Simulation summary

## B1 PbSe, iridium at the lead position, with the pure elements as reservoirs
r²SCAN+rVV10 with HSE06 band edges results
remark: not checked against measurements
energy of defect formation with the Fermi level at the gap centre: 2.65 eV
stable charge state q at midgap E_F: 1 e

## amorphous HfSiO4, reaction Si-O + CH3OH → Si-OCH3 + H-O of one molecule with one Si-O bond, at one 1.6 Å bond picked for a low transition state, with the attacked Si bonded to 4 O, and the leaving O to 1 Si and 1 Hf at an angle of 151° to the bond
rev-vdW-DF2 on r²SCAN+rVV10 geometries results
remark: the same calculation in r2SCAN+rVV10 missed its lab check on reaction energies; a learned potential made the glass; other bonds change too; the search is unsure in glasses with a metal; the attacked bond doesn't fully break
product-state energy with the free molecule plus empty glass as the zero of energy (negative = more stable): -0.25 eV